Simulation summary

amorphous ternary oxide containing gallium and zinc in a mole ratio of 2 to 1, O atom (neighbours Ga at 1.82 Å (which has 4 O), Ga at 1.97 Å (5 O), Ga at 2.11 Å (5 O), Ga at 2.24 Å (5 O)), quenched sample no. 5, free of defects, convolved with a 1 eV broadening function, energies calibrated on the observed peak of ZnO by r2SCAN with half a core hole (remark: not checked against measurements; a learned potential made the glass) => maximum cross-section σ_max of the 1st of 2 O K-edge absorption peaks 0.91 Mb, O K-edge absorption cross section at the 2nd of 2 peaks 1.34 Mb
reaction Ru(CH2CHCH2)2(cod)* → Ru(CH2CHCH2)(CH2CHCH)(cod)* + H* on Ru(0001) precovered with 10.1 H per nm², 1.59 nm² cell, cod: 1,5-cyclooctadiene by r2SCAN+rVV10//rev-vdW-DF2 (remark: the same calculation in rev-vdW-DF2 missed its lab check on clean surfaces' barriers; the search may have missed a lower arrangement of the layer; the barrier may be too low, as DFT didn't follow the whole path) => barrier height from the adsorbed reactant to the transition state 0.29 eV, transition-state energy relative to that on the clean surface, both referenced to the gas phase 0.32 eV
Ti [P63/mmc], Au on Ti's site at the top of the slip by 1/3[-12-10] on (10-10) by r2SCAN (remark: this method probably overstates the magnetism) => d_min(Au–X) at the site nearest the fault plane, X = any neighboring atom 2.636 Å, Au nearest-neighbour distance far from the fault plane 2.861 Å
PtF6 + CH3C(O)OH → Pt(CH3C(O)O)F5 + HF (protonolysis, gas phase) by PBE0-D3(BJ)//ωB97X-D3(BJ) (remark: the same calculation in ωB97M-V missed its lab check on transition metals' reaction enthalpies; strong spin-orbit coupling is left out) => ΔH_rxn at 298 K -90.3 kJ mol⁻¹